B3LYP-D4/C-PCM predicts that the fourth transition state in the aqueous cleavage of the Ge-O bond of Ge(OH)F2-OGe(OH)3 (a cluster model of GeO2) by OH⁻ (3 further explicit waters, etchant at 1 mol/L, associative path; at this point: Ge-O forms) has a Ge–O distance to the leaving group of 1.838 Å, a modulus of the imaginary frequency ωi of 90 1/cm, a r(Ge–O, forming) of 2.823 Å and a bond angle between the attacking and departing groups of 95 deg.

B3LYP-D4/C-PCM gives the first-formed intermediate in the aqueous reaction of HCl with the GeO2 model cluster Ge(OH)2F-OGe(OH)3 that cleaves the germanium–oxygen bond (3 further explicit waters, etchant at 1 mol/L, its parts already together, associative path; at this point: adduct) a Ge–O distance to the leaving group of 1.786 Å, an interatomic distance between Ge and Cl in the new bond of 2.412 Å and a new bond–leaving group bond angle of 91 deg.

B3LYP-D4/C-PCM predicts that the first intermediate in the aqueous cleavage of the Ge-O bond of Ge(OH)2F-OSiH3 (a cluster model of SiGe's oxide) by acid hydrolysis with H3O⁺ (3 further explicit waters, etchant at 1 mol/L, associative path; at this point: adduct) has a Ge–O distance to the leaving group of 1.773 Å.

B3LYP-D4/C-PCM predicts that the first transition state in the aqueous cleavage of the Ge-O bond of GeCl2(OH)-OGeH3 (a cluster model of GeO2) by H2O2 (keeping its O-O bond) (3 further explicit waters, etchant at 1 mol/L, associative path; at this point: Ge-O forms and H transfer) has a Ge–O distance to the leaving group of 1.786 Å, a modulus of the imaginary frequency ωi of 397 1/cm, a r(Ge–O, forming) of 2.096 Å and a bond angle between the attacking and departing groups of 84 deg.

B3LYP-D4/C-PCM gives transition state 2 for aqueous-phase rupture of the Ge–O bond by Cl⁻ in a Ge(OH)3-OGe(OH)3 cluster representing GeO2 (3 further explicit waters, etchant at 1 mol/L, associative path; at this point: Ge-O breaks) a Ge–O distance to the leaving group of 2.649 Å and a modulus of the imaginary frequency ωi of 75 1/cm.

B3LYP-D4/C-PCM predicts that the third transition state in the aqueous cleavage of the Ge-O bond of Ge(OH)3-OGeH3 (a cluster model of GeO2) by water (3 further explicit waters, in pure water, associative path; at this point: H transfer) has a Ge–O distance to the leaving group of 1.875 Å and a modulus of the imaginary frequency ωi of 584 1/cm.

B3LYP-D4/C-PCM predicts that the first transition state of Ge-O bond breaking in the wet etching of GeO2 by aqueous OH⁻ (cluster model Ge(OH)2F-OGe(OH)3) (3 further explicit waters, etchant at 1 mol/L, associative path; at this point: Ge-O forms and H transfer) has a Ge–O distance to the leaving group of 1.760 Å, a modulus of the imaginary frequency ωi of 99 1/cm, a r(Ge–O, forming) of 2.408 Å and a bond angle between the attacking and departing groups of 85 deg.

B3LYP-D4/C-PCM predicts that the third intermediate in the aqueous cleavage of the Ge-O bond of GeCl2(OH)-OGeH3 (a cluster model of GeO2) by acid hydrolysis with H3O⁺ (3 further explicit waters, etchant at 1 mol/L, associative path; at this point: adduct) has a Ge–O distance to the leaving group of 1.973 Å.

B3LYP-D4/C-PCM predicts that the second intermediate in the aqueous cleavage of the Ge-O bond of GeCl(OH)2-OGeH3 (a cluster model of GeO2) by water (3 further explicit waters, in pure water, associative path; at this point: adduct) has a Ge–O distance to the leaving group of 1.818 Å.

B3LYP-D4/C-PCM gives the first transition state for Ge-O bond cleavage by HF with H3O⁺ in the GeO2 cluster model Ge(OH)3-OGe(OH)3 in water (3 further explicit waters, etchant at 1 mol/L, its parts already together, associative path; at this point: Ge-F forms) a Ge–O distance to the leaving group of 1.776 Å, a modulus of the imaginary frequency ωi of 123 1/cm, a r(Ge–F, forming) of 2.511 Å and a bond angle between the attacking and departing groups of 83 deg.

B3LYP-D4/C-PCM gives the GeO2 model cluster GeCl(OH)2-OGeH3 at the third transition state of its germanium–oxygen bond cleavage by HF in aqueous medium (3 further explicit waters, etchant at 1 mol/L, associative path; at this point: Ge-O breaks) a Ge–O distance to the leaving group of 2.619 Å and a modulus of the imaginary frequency ωi of 50 1/cm.

B3LYP-D4/C-PCM predicts that the Ge(OGeH3)(OH)2–OGeH3 molecule in water (before any attack on the bond shown by the dash) has a Ge–O distance to the leaving group of 1.757 Å.

B3LYP-D4/C-PCM predicts that Ge(OH)F2-OGe(OH)3 (GeO2 cluster model) + F⁻ at TS1 of aqueous Ge-O bond cleavage (3 further explicit waters, etchant at 1 mol/L, associative path; at this point: Ge-F forms) has a Ge–O distance to the leaving group of 1.739 Å, a modulus of the imaginary frequency ωi of 94 1/cm, a r(Ge–F, forming) of 2.900 Å and a bond angle between the attacking and departing groups of 78 deg.

B3LYP-D4/C-PCM predicts that the second transition state in the aqueous cleavage of the Ge-O bond of Ge(OH)3-OSiH3 (a cluster model of SiGe's oxide) by HF with H3O⁺ (3 further explicit waters, etchant at 1 mol/L, its parts already together, associative path; at this point: H transfer) has a Ge–O distance to the leaving group of 1.938 Å and a modulus of the imaginary frequency ωi of 484 1/cm.

B3LYP-D4/C-PCM gives the third intermediate in the aqueous cleavage of the Ge-O bond of Ge(OH)2F-OGe(OH)3 (a cluster model of GeO2) by HF (3 further explicit waters, etchant at 1 mol/L, associative path; at this point: adduct) a Ge–O distance to the leaving group of 1.835 Å.

B3LYP-D4/C-PCM gives the fourth transition state in the aqueous cleavage of the Ge-O bond of GeCl3-OGeH3 (a cluster model of GeO2) by OH⁻ (3 further explicit waters, etchant at 1 mol/L, associative path; at this point: Ge-O breaks) a Ge–O distance to the leaving group of 2.668 Å and a modulus of the imaginary frequency ωi of 75 1/cm.

B3LYP-D4/C-PCM predicts that the first intermediate in the aqueous cleavage of the Ge-O bond of Ge(OH)3-OH by HF (3 further explicit waters, etchant at 1 mol/L, associative path; at this point: adduct) has a Ge–O distance to the leaving group of 1.816 Å, an interatomic distance between Ge and F in the new bond of 1.884 Å and a new bond–leaving group bond angle of 89 deg.

B3LYP-D4/C-PCM gives the second intermediate in the aqueous cleavage of the Ge-O bond of Ge(OH)3-OGe(OH)3 (a cluster model of GeO2) by acetic acid (3 further explicit waters, etchant at 1 mol/L, associative path; at this point: adduct) a Ge–O distance to the leaving group of 2.020 Å.

B3LYP-D4/C-PCM gives the fourth transition state in the aqueous cleavage of the Ge-O bond of GeCl3-OGeH3 (a cluster model of GeO2) by acid hydrolysis with H3O⁺ (3 further explicit waters, etchant at 1 mol/L, associative path; at this point: Ge-O breaks) a Ge–O distance to the leaving group of 2.534 Å and a modulus of the imaginary frequency ωi of 95 1/cm.

B3LYP-D4/C-PCM gives the first intermediate in the aqueous cleavage of the Ge-O bond of Ge(OH)3-OSi(OH)3 (a cluster model of SiGe's oxide) by HCl (3 further explicit waters, etchant at 1 mol/L, its parts already together, associative path; at this point: adduct) a Ge–O distance to the leaving group of 1.784 Å, an interatomic distance between Ge and Cl in the new bond of 2.532 Å and a new bond–leaving group bond angle of 89 deg.

B3LYP-D4/C-PCM predicts that the first transition state in the aqueous cleavage of the Ge-O bond of GeH(GeH3)2-OH (a cluster model of germanium) by HCl (3 further explicit waters, etchant at 1 mol/L, its parts already together, associative path; at this point: Ge-Cl forms and 2 H transfers) has a Ge–O distance to the leaving group of 1.904 Å, a modulus of the imaginary frequency ωi of 424 1/cm, a r(Ge–Cl, forming) of 3.092 Å and a bond angle between the attacking and departing groups of 170 deg.

ωB97X-D3(BJ) gives gaseous Ge(OEt)⁺ (singlet, cation of: ethoxogermanium) a R_Ge–O of 1.655 Å.

B3LYP-D4/C-PCM gives Int2 (GeCl(OH)2-OGeH3 + HCl, Ge–O cleavage, GeO2 cluster model, aq.) (3 further explicit waters, etchant at 1 mol/L, its parts already together, associative path; at this point: adduct) a Ge–O distance to the leaving group of 1.946 Å.

B3LYP-D4/C-PCM gives TS2 for cleavage of the Ge–O bond of the GeO2 model cluster Ge(OH)3-OGe(OH)3 by NH3 in water (3 further explicit waters, etchant at 1 mol/L, associative path; at this point: Ge-O forms) a Ge–O distance to the leaving group of 1.836 Å, a modulus of the imaginary frequency ωi of 70 1/cm, a r(Ge–O, forming) of 2.915 Å and a bond angle between the attacking and departing groups of 77 deg.

B3LYP-D4/C-PCM gives the second intermediate in the aqueous cleavage of the Ge-O bond of GeF3-OGe(OH)3 (a cluster model of GeO2) by H2O2 (keeping its O-O bond) (3 further explicit waters, etchant at 1 mol/L, associative path; at this point: adduct) a Ge–O distance to the leaving group of 1.773 Å.

B3LYP-D4/C-PCM predicts that transition state 1 in the aqueous-phase Ge–O scission of the GeO2 model cluster Ge(OH)2F-OGe(OH)3 by HCl (3 further explicit waters, etchant at 1 mol/L, its parts already together, associative path; at this point: Ge-Cl forms) has a Ge–O distance to the leaving group of 1.751 Å, a modulus of the imaginary frequency ωi of 85 1/cm, a r(Ge–Cl, forming) of 3.360 Å and a bond angle between the attacking and departing groups of 82 deg.

B3LYP-D4/C-PCM predicts that the second transition state in the aqueous cleavage of the Ge-O bond of Ge(OH)3-OSiH3 (a cluster model of SiGe's oxide) by H3PO4 (3 further explicit waters, etchant at 1 mol/L, associative path; at this point: H transfer) has a Ge–O distance to the leaving group of 1.960 Å and a modulus of the imaginary frequency ωi of 549 1/cm.

B3LYP-D4/C-PCM gives the third intermediate in the aqueous cleavage of the Ge-O bond of Ge(OH)3-OGe(OH)3 (a cluster model of GeO2) by H2SO4 (3 further explicit waters, etchant at 1 mol/L, its parts already together, associative path; at this point: adduct) a Ge–O distance to the leaving group of 2.030 Å.

B3LYP-D4/C-PCM gives the intermediate in the aqueous cleavage of the Ge-O bond of Ge(OH)3-OSiH3 (a cluster model of SiGe's oxide) by HF2⁻ (3 further explicit waters, etchant at 1 mol/L, associative path; at this point: adduct) a Ge–O distance to the leaving group of 1.860 Å, an interatomic distance between Ge and F in the new bond of 1.922 Å and a new bond–leaving group bond angle of 179 deg.

ωB97X-D3(BJ) predicts that gaseous Ge(OH)(Me-amd) (name: (N,N'-dimethylacetamidinato)(hydroxo)germanium) has a R_Ge–O of 1.806 Å, a Ge–N distance (center to ligand) of 2.064 Å, a θ(N–Ge–N) of 63 deg and an angle between the Ge–N and Ge–O bonds of 99 deg.

B3LYP-D4/C-PCM gives the fourth transition state in the aqueous cleavage of the Ge-O bond of Ge(OH)3-OSiH3 (a cluster model of SiGe's oxide) by H2SO4 (3 further explicit waters, etchant at 1 mol/L, its parts already together, associative path; at this point: Ge-O breaks) a Ge–O distance to the leaving group of 2.918 Å and a modulus of the imaginary frequency ωi of 57 1/cm.

B3LYP-D4/C-PCM predicts that the first intermediate in the aqueous cleavage of the Ge-O bond of GeH3-OH by HF (3 further explicit waters, etchant at 1 mol/L, associative path; at this point: adduct) has a Ge–O distance to the leaving group of 1.951 Å, an interatomic distance between Ge and F in the new bond of 2.157 Å and a new bond–leaving group bond angle of 173 deg.